First-principles data

LDA predicts that the (0001) GeS2 surface (P3221) (9.2 Å thin film) has a conduction band minimum below the vacuum level of 5.44 eV.

HSE06@PBE predicts that the (001) surface of Li4PH (I41/a) (9.0 Å film) has a conduction band minimum below the vacuum level of 1.66 eV.

HSE06@PBE predicts that a sheet of BiSbS3 (Cm) (2 layers) (remark: doubtful) has a conduction band minimum below the vacuum level of 4.70 eV.

PBE gives the (11-20) surface of PbSiGe2 (R3m) (4.2 Å film) a conduction band minimum below the vacuum level of 4.13 eV.

PBEsol predicts that the (100) MgZn5O6 surface (C2) (14.5 Å thin film) has a conduction band minimum below the vacuum level of 4.87 eV.

r²SCAN+rVV10 predicts that an ultrathin sheet of romarchite (SnO) (1-layer-thick film) has a conduction band minimum below the vacuum level of 2.45 eV. As measured, SnO (P4/nmm) has an electron affinity of 3.8 eV (printed film about 4 nm thick, UPS).

HSE06 predicts that a sheet of rhombohedral Sb2Te3 (R-3m) (1 layer) has a conduction band minimum below the vacuum level of 4.18 eV.

PBE gives Sn_{Bi} in a sheet of BiOBr (1/8 substitution) (remark: doubtful) a conduction band minimum below the vacuum level of 6.11 eV.

PBEsol predicts that the (11-20) surface of Li2TaNbO6 (R-3) (10.4 Å film) (remark: doubtful: the cells may differ in a second way, such as a distortion that only some of them made, so their differences needn't come from the stated change) has a conduction band minimum below the vacuum level of 3.70 eV.

PBEsol predicts that the (11-20) SnSi5 surface (P3m1) (hydrogen-terminated film, 6.0 Å thick) has a conduction band minimum below the vacuum level of 3.43 eV.

r2SCAN gives the (001) In2PAs surface (P213) (3.7 Å thin film) a conduction band minimum below the vacuum level of 3.57 eV.

HSE06@PBE gives the (11-20) surface of Cs2PdC2 (P-3m1) (5.7 Å film) a conduction band minimum below the vacuum level of 0.68 eV.

PBEsol predicts that a sheet of alpha-MoO3 (Pnma) (1 layer) has a conduction band minimum below the vacuum level of 6.59 eV. In experiments on MoO3 (Pnma), the electron affinity is 6.4 eV.

PBE+D3 predicts that a sheet of GaSe (P-6m2) (1 layer) has a conduction band minimum below the vacuum level of 3.87 eV. As measured, GaSe (phase not stated) has an electron affinity of 3.35 eV.

PBEsol predicts that the (010) Si2CGe surface (Cm) (8.5 Å thin film) has a conduction band minimum below the vacuum level of 4.88 eV.

HSE06 predicts that the (010) Pb3Se2Te surface (P21/m) (8.8 Å thin film) has a conduction band minimum below the vacuum level of 3.63 eV.